{"formula": "CaNiGe (calcium nickel germanide)", "sg": "P2_1/c", "xc": "r²SCAN", "ratio of absorption cross-section to particle volume for a small sphere suspended in water at wavelengths of 400 to 700 nm [μm²/μm³]": 22, "ratio of absorption cross-section to particle volume for a small sphere suspended in water at wavelengths of 700 to 1350 nm [μm²/μm³]": 5.8}
{"formula": "LaPt4Bi", "sg": "F-43m", "xc": "r²SCAN", "ratio of absorption cross-section to particle volume for a small sphere suspended in water at wavelengths of 400 to 700 nm [μm²/μm³]": 11, "ratio of absorption cross-section to particle volume for a small sphere suspended in water at wavelengths of 700 to 1350 nm [μm²/μm³]": 5.5}